First-principles data

Task: estimate the r2SCAN+U shifted to the HSE06 gap result for U$_{3}$KO$_{9}$ (space group Cmmm).
Answer: optical absorption edge at 1 μm⁻¹ (direct transitions only) 4.01 eV, calculated absorption onset energy minus bandgap 1.20 eV, optical absorption edge at 10 μm⁻¹ (direct transitions only) 4.15 eV, direct absorption coefficient at 589 nm 0.00 per μm and η$_{max}$ of an ideal 0.5 μm thick solar cell (direct transitions only) 1.1 %

Q: What does r2SCAN+rVV10 shifted to the HSE06 gap give for V$_{2}$O$_{5}$ (vanadium pentoxide) (space group C2/m)?
A: The optical absorption edge at 1 μm⁻¹ (direct transitions only) is 3.51 eV, the calculated absorption onset energy minus bandgap is 0.37 eV, the optical absorption edge at 10 μm⁻¹ (direct transitions only) is 3.86 eV, the direct absorption coefficient at 589 nm is 0.00 per μm and the η$_{max}$ of an ideal 0.5 μm thick solar cell (direct transitions only) is 1.3 %.

Task: estimate the r2SCAN shifted to the HSE06 gap + SOC result for NpRb$_{2}$CsO$_{5}$ (space group Immm).
Answer: optical absorption edge at 1 μm⁻¹ (direct transitions only) 2.87 eV, calculated absorption onset energy minus bandgap 0.19 eV, optical absorption edge at 10 μm⁻¹ (direct transitions only) 4.07 eV, direct absorption coefficient at 589 nm 0.00 per μm and η$_{max}$ of an ideal 0.5 μm thick solar cell (direct transitions only) 5.5 %

Task: estimate the r2SCAN shifted to the HSE06 gap result for Nd2TeO6 (space group P212121) (remark: 4f levels left out).
Answer: optical absorption edge at 1 μm⁻¹ (direct transitions only) 5.42 eV, calculated absorption onset energy minus bandgap 0.38 eV, optical absorption edge at 10 μm⁻¹ (direct transitions only) 6.03 eV, direct absorption coefficient at 589 nm 0.00 per μm and η$_{max}$ of an ideal 0.5 μm thick solar cell (direct transitions only) 0.0 %

Q: What does r2SCAN+U shifted to the HSE06 gap give for UCaKCl$_{6}$ (space group P$\bar{3}$1c)?
A: The optical absorption edge at 1 μm⁻¹ (direct transitions only) is 3.33 eV, the calculated absorption onset energy minus bandgap is 0.00 eV, the optical absorption edge at 10 μm⁻¹ (direct transitions only) is 3.67 eV, the direct absorption coefficient at 589 nm is 0.00 per μm and the η$_{max}$ of an ideal 0.5 μm thick solar cell (direct transitions only) is 1.8 %.

Q: What does r2SCAN+rVV10 shifted to the HSE06 gap give for Tl$_{4}$CsCl$_{5}$ (space group Immm)?
A: The optical absorption edge at 1 μm⁻¹ (direct transitions only) is 3.63 eV, the calculated absorption onset energy minus bandgap is 0.09 eV, the optical absorption edge at 10 μm⁻¹ (direct transitions only) is 4.22 eV, the direct absorption coefficient at 589 nm is 0.00 per μm and the η$_{max}$ of an ideal 0.5 μm thick solar cell (direct transitions only) is 0.8 %.

Q: What does r2SCAN shifted to the HSE06 gap give for Ca2BeGe2O7 (space group P-421m)?
A: The optical absorption edge at 1 μm⁻¹ (direct transitions only) is 5.77 eV, the calculated absorption onset energy minus bandgap is 0.15 eV, the optical absorption edge at 10 μm⁻¹ (direct transitions only) is 6.46 eV, the direct absorption coefficient at 589 nm is 0.00 per μm and the η$_{max}$ of an ideal 0.5 μm thick solar cell (direct transitions only) is 0.0 %.

Q: What does r2SCAN+U shifted to the HSE06 gap give for LiCaUF8 (space group I-4)?
A: The optical absorption edge at 1 μm⁻¹ (direct transitions only) is 3.58 eV, the calculated absorption onset energy minus bandgap is 0.10 eV, the optical absorption edge at 10 μm⁻¹ (direct transitions only) is 5.55 eV, the direct absorption coefficient at 589 nm is 0.00 per μm and the η$_{max}$ of an ideal 0.5 μm thick solar cell (direct transitions only) is 0.2 %.

Q: What does r2SCAN shifted to the HSE06 gap give for PtZnF$_{6}$ (space group R$\bar{3}$)?
A: The optical absorption edge at 1 μm⁻¹ (direct transitions only) is 4.66 eV, the calculated absorption onset energy minus bandgap is 0.29 eV, the optical absorption edge at 10 μm⁻¹ (direct transitions only) is 4.86 eV, the direct absorption coefficient at 589 nm is 0.00 per μm and the η$_{max}$ of an ideal 0.5 μm thick solar cell (direct transitions only) is 0.0 %.

Q: What does r2SCAN+rVV10 shifted to the HSE06 gap give for C$_{22}$H$_{22}$CoN$_{8}$O$_{6}$S$_{2}$ (space group P$\bar{1}$)?
A: The optical absorption edge at 1 μm⁻¹ (direct transitions only) is 4.81 eV, the calculated absorption onset energy minus bandgap is 1.23 eV, the optical absorption edge at 10 μm⁻¹ (direct transitions only) is 5.12 eV, the direct absorption coefficient at 589 nm is 0.00 per μm and the η$_{max}$ of an ideal 0.5 μm thick solar cell (direct transitions only) is 0.1 %.

Q: What does r2SCAN shifted to the HSE06 gap give for BiF$_{3}$ (bismuth trifluoride) (space group Pnma)?
A: The optical absorption edge at 1 μm⁻¹ (direct transitions only) is 6.93 eV, the calculated absorption onset energy minus bandgap is 0.15 eV, the optical absorption edge at 10 μm⁻¹ (direct transitions only) is 6.95 eV, the direct absorption coefficient at 589 nm is 0.00 per μm and the η$_{max}$ of an ideal 0.5 μm thick solar cell (direct transitions only) is 0.0 %.

Q: What does r2SCAN+rVV10 shifted to the HSE06 gap give for Rb$_{6}$IBr$_{5}$ (space group C2/m)?
A: The optical absorption edge at 1 μm⁻¹ (direct transitions only) is 5.24 eV, the calculated absorption onset energy minus bandgap is 0.04 eV, the optical absorption edge at 10 μm⁻¹ (direct transitions only) is 6.22 eV, the direct absorption coefficient at 589 nm is 0.00 per μm and the η$_{max}$ of an ideal 0.5 μm thick solar cell (direct transitions only) is 0.0 %.

Task: estimate the r2SCAN+U shifted to the HSE06 gap result for O3-potassium chromite.
Answer: optical absorption edge at 1 μm⁻¹ (direct transitions only) 4.73 eV, calculated absorption onset energy minus bandgap 0.17 eV, optical absorption edge at 10 μm⁻¹ (direct transitions only) 5.00 eV, direct absorption coefficient at 589 nm 0.00 per μm and η$_{max}$ of an ideal 0.5 μm thick solar cell (direct transitions only) 0.0 %

Q: What does r2SCAN+U+rVV10 shifted to the HSE06 gap give for CrMnTlCl$_{6}$ (space group P312)?
A: The optical absorption edge at 1 μm⁻¹ (direct transitions only) is 3.04 eV, the calculated absorption onset energy minus bandgap is 0.30 eV, the optical absorption edge at 10 μm⁻¹ (direct transitions only) is 3.94 eV, the direct absorption coefficient at 589 nm is 0.00 per μm and the η$_{max}$ of an ideal 0.5 μm thick solar cell (direct transitions only) is 4.4 %.

Q: What does r2SCAN+rVV10 shifted to the HSE06 gap give for Tl$_{6}$BrCl$_{5}$ (space group C2/m)?
A: The optical absorption edge at 1 μm⁻¹ (direct transitions only) is 2.98 eV, the calculated absorption onset energy minus bandgap is 0.04 eV, the optical absorption edge at 10 μm⁻¹ (direct transitions only) is 3.94 eV, the direct absorption coefficient at 589 nm is 0.00 per μm and the η$_{max}$ of an ideal 0.5 μm thick solar cell (direct transitions only) is 4.7 %.

Q: What does r2SCAN+rVV10 shifted to the HSE06 gap give for Tc(SO4)2 (space group C2/c)?
A: The optical absorption edge at 1 μm⁻¹ (direct transitions only) is 3.72 eV, the calculated absorption onset energy minus bandgap is 0.03 eV, the optical absorption edge at 10 μm⁻¹ (direct transitions only) is 3.72 eV, the direct absorption coefficient at 589 nm is 0.00 per μm and the η$_{max}$ of an ideal 0.5 μm thick solar cell (direct transitions only) is 0.5 %.

Task: estimate the r2SCAN+U shifted to the HSE06 gap result for K$_{2}$CoSe$_{2}$O$_{6}$ (space group C2/m).
Answer: optical absorption edge at 1 μm⁻¹ (direct transitions only) 5.66 eV, calculated absorption onset energy minus bandgap 0.80 eV, optical absorption edge at 10 μm⁻¹ (direct transitions only) 5.89 eV, direct absorption coefficient at 589 nm 0.00 per μm and η$_{max}$ of an ideal 0.5 μm thick solar cell (direct transitions only) 0.0 %

Q: What does r2SCAN shifted to the HSE06 gap give for Li$_{3}$SbS$_{4}$ (lithium thioantimonate) (space group Pmn2$_{1}$)?
A: The optical absorption edge at 1 μm⁻¹ (direct transitions only) is 3.50 eV, the calculated absorption onset energy minus bandgap is 0.15 eV, the optical absorption edge at 10 μm⁻¹ (direct transitions only) is 3.69 eV, the direct absorption coefficient at 589 nm is 0.00 per μm and the η$_{max}$ of an ideal 0.5 μm thick solar cell (direct transitions only) is 1.2 %.

Task: estimate the r2SCAN+rVV10 shifted to the HSE06 gap result for C9H10N4O3 (space group P-1).
Answer: optical absorption edge at 1 μm⁻¹ (direct transitions only) 3.98 eV, calculated absorption onset energy minus bandgap 0.08 eV, optical absorption edge at 10 μm⁻¹ (direct transitions only) 4.03 eV, direct absorption coefficient at 589 nm 0.00 per μm and η$_{max}$ of an ideal 0.5 μm thick solar cell (direct transitions only) 0.0 %

Task: estimate the r2SCAN+rVV10 shifted to the HSE06 gap result for SnRb$_{6}$Cl$_{8}$ (space group R$\bar{3}$).
Answer: optical absorption edge at 1 μm⁻¹ (direct transitions only) 4.77 eV, calculated absorption onset energy minus bandgap 0.05 eV, optical absorption edge at 10 μm⁻¹ (direct transitions only) 4.77 eV, direct absorption coefficient at 589 nm 0.00 per μm and η$_{max}$ of an ideal 0.5 μm thick solar cell (direct transitions only) 0.0 %

Q: What does r2SCAN+U shifted to the HSE06 gap give for Zn$_{3}$Cr$_{4}$P$_{6}$O$_{24}$ (space group P$\bar{1}$)?
A: The optical absorption edge at 1 μm⁻¹ (direct transitions only) is 4.69 eV, the calculated absorption onset energy minus bandgap is 0.28 eV, the optical absorption edge at 10 μm⁻¹ (direct transitions only) is 5.83 eV, the direct absorption coefficient at 589 nm is 0.00 per μm and the η$_{max}$ of an ideal 0.5 μm thick solar cell (direct transitions only) is 0.0 %.

Task: estimate the r2SCAN+rVV10 shifted to the HSE06 gap result for C$_{2}$H$_{4}$N$_{8}$O$_{6}$ (space group P$\bar{1}$).
Answer: optical absorption edge at 1 μm⁻¹ (direct transitions only) 4.36 eV, calculated absorption onset energy minus bandgap 0.04 eV, optical absorption edge at 10 μm⁻¹ (direct transitions only) 4.56 eV, direct absorption coefficient at 589 nm 0.00 per μm and η$_{max}$ of an ideal 0.5 μm thick solar cell (direct transitions only) 0.0 %

Task: estimate the r2SCAN shifted to the HSE06 gap result for YSr$_{2}$NaF$_{8}$ (space group I$\bar{4}$m2).
Answer: optical absorption edge at 1 μm⁻¹ (direct transitions only) 9.35 eV, calculated absorption onset energy minus bandgap 0.37 eV, optical absorption edge at 10 μm⁻¹ (direct transitions only) 9.87 eV, direct absorption coefficient at 589 nm 0.00 per μm and η$_{max}$ of an ideal 0.5 μm thick solar cell (direct transitions only) 0.0 %

Q: What does r2SCAN+U shifted to the HSE06 gap give for Li$_{2}$CoMnP$_{2}$O$_{8}$ (space group P2$_{1}$/m)?
A: The optical absorption edge at 1 μm⁻¹ (direct transitions only) is 4.49 eV, the calculated absorption onset energy minus bandgap is 0.09 eV, the optical absorption edge at 10 μm⁻¹ (direct transitions only) is 7.41 eV, the direct absorption coefficient at 589 nm is 0.00 per μm and the η$_{max}$ of an ideal 0.5 μm thick solar cell (direct transitions only) is 0.0 %.

Task: estimate the r2SCAN shifted to the HSE06 gap result for La$_{2}$LiHO$_{3}$ (space group Immm).
Answer: optical absorption edge at 1 μm⁻¹ (direct transitions only) 4.03 eV, calculated absorption onset energy minus bandgap 0.90 eV, optical absorption edge at 10 μm⁻¹ (direct transitions only) 5.17 eV, direct absorption coefficient at 589 nm 0.00 per μm and η$_{max}$ of an ideal 0.5 μm thick solar cell (direct transitions only) 0.0 %

Task: estimate the r2SCAN shifted to the HSE06 gap result for PbCsAsO$_{4}$ (space group P2$_{1}$/m).
Answer: optical absorption edge at 1 μm⁻¹ (direct transitions only) 4.78 eV, calculated absorption onset energy minus bandgap 0.05 eV, optical absorption edge at 10 μm⁻¹ (direct transitions only) 5.31 eV, direct absorption coefficient at 589 nm 0.00 per μm and η$_{max}$ of an ideal 0.5 μm thick solar cell (direct transitions only) 0.0 %

Task: estimate the r2SCAN+rVV10 shifted to the HSE06 gap result for RbCl$_{4}$F (space group C2/c).
Answer: optical absorption edge at 1 μm⁻¹ (direct transitions only) 3.88 eV, calculated absorption onset energy minus bandgap 0.23 eV, optical absorption edge at 10 μm⁻¹ (direct transitions only) 4.43 eV, direct absorption coefficient at 589 nm 0.00 per μm and η$_{max}$ of an ideal 0.5 μm thick solar cell (direct transitions only) 0.1 %

Task: estimate the r2SCAN shifted to the HSE06 gap result for GaLiCs$_{2}$F$_{6}$ (space group P$\bar{3}$m1).
Answer: optical absorption edge at 1 μm⁻¹ (direct transitions only) 9.03 eV, calculated absorption onset energy minus bandgap 0.22 eV, optical absorption edge at 10 μm⁻¹ (direct transitions only) 9.58 eV, direct absorption coefficient at 589 nm 0.00 per μm and η$_{max}$ of an ideal 0.5 μm thick solar cell (direct transitions only) 0.0 %

Task: estimate the r2SCAN+U shifted to the HSE06 gap result for ErCoO$_{3}$ (erbium cobaltite) (space group Pnma) (remark: 4f levels left out).
Answer: optical absorption edge at 1 μm⁻¹ (direct transitions only) 3.32 eV, calculated absorption onset energy minus bandgap 0.11 eV, optical absorption edge at 10 μm⁻¹ (direct transitions only) 3.52 eV, direct absorption coefficient at 589 nm 0.00 per μm and η$_{max}$ of an ideal 0.5 μm thick solar cell (direct transitions only) 2.2 %

Task: estimate the r2SCAN shifted to the HSE06 gap result for MgPbNa$_{2}$O$_{4}$ (space group P2/m).
Answer: optical absorption edge at 1 μm⁻¹ (direct transitions only) 3.00 eV, calculated absorption onset energy minus bandgap 0.27 eV, optical absorption edge at 10 μm⁻¹ (direct transitions only) 3.71 eV, direct absorption coefficient at 589 nm 0.00 per μm and η$_{max}$ of an ideal 0.5 μm thick solar cell (direct transitions only) 4.3 %

Q: What does r2SCAN+U shifted to the HSE06 gap give for TiRb$_{3}$F$_{6}$ (space group P$\bar{1}$)?
A: The optical absorption edge at 1 μm⁻¹ (direct transitions only) is 8.11 eV, the calculated absorption onset energy minus bandgap is 4.77 eV, the optical absorption edge at 10 μm⁻¹ (direct transitions only) is 8.33 eV, the direct absorption coefficient at 589 nm is 0.00 per μm and the η$_{max}$ of an ideal 0.5 μm thick solar cell (direct transitions only) is 0.1 %.

Q: What does r2SCAN+rVV10 shifted to the HSE06 gap give for SrTlSBr (space group R3m)?
A: The optical absorption edge at 1 μm⁻¹ (direct transitions only) is 3.62 eV, the calculated absorption onset energy minus bandgap is 0.22 eV, the optical absorption edge at 10 μm⁻¹ (direct transitions only) is 4.03 eV, the direct absorption coefficient at 589 nm is 0.00 per μm and the η$_{max}$ of an ideal 0.5 μm thick solar cell (direct transitions only) is 1.0 %.